Simulation summary

Calculations on the transition state for gas-phase addition of HBr to WOCl4 to form W(OH)BrCl4 (singlet PES) with ωB97X-D3(BJ) yield a distance between the H and Br atoms of the bond being broken of 1.65 angstrom, a H-Br Mayer bond order (breaking bond) of 0.57, a forming W–Br bond length of 2.76 angstrom, a Mayer's bond order for the nascent tungsten-bromine bond of 0.55, a forming H–O bond length of 1.28 angstrom and a Mayer's bond order for the nascent hydrogen-oxygen bond of 0.35.

Calculations on the transition state of the gas-phase protolysis TiBr4 + CH3CH2OH → Ti(CH3CH2O)Br3 + HBr (singlet path) with ωB97X-D3(BJ) yield a forming H–Br bond length of 1.59 angstrom and a Mayer's bond order for the nascent hydrogen-bromine bond of 0.64.

With ωB97X-D3(BJ), we obtain for the transition state of the gas-phase protolysis WBr3Cl2 + HCl → WBr2Cl3 + HBr (doublet path) a forming H–Br bond length of 1.64 angstrom and a Mayer's bond order for the nascent hydrogen-bromine bond of 0.54.

Calculations on the W(NH2)3Br2 + NH3 → W(NH2)4Br + HBr protolysis transition state in the gas phase (on the doublet potential energy surface) with ωB97X-D3(BJ) yield a forming H–Br bond length of 1.54 angstrom and a Mayer's bond order for the nascent hydrogen-bromine bond of 0.76.